Simulation summary

| crystal | method | minimum adsorbate–surface B–Rh distance [Å] | minimum adsorbate–surface O–Rh distance [Å] | internal B-O bond length of the adsorbate [Å] |
|---|---|---|---|---|
| BO on the (211) surface of rhodium | rev-vdW-DF2 | 2.13 | 2.21 | 1.33 |